Formula, Case, Functional, Remark, Relative energy ΔE referenced to 0.5 perovskite SrTiO₃ and 0.5 perovskite CaZrO₃ [meV per formula unit]
Ca/Zr co-doped SrTiO₃ perovskite (4 Ca replacing Sr and 4 Zr replacing Ti per 8 f.u.), "one SQS supercell, lattice and ions fully relaxed", DFT (PBEsol), not checked against measurements; the perovskite cell's tilts and polarity may come from its cation order, 140.4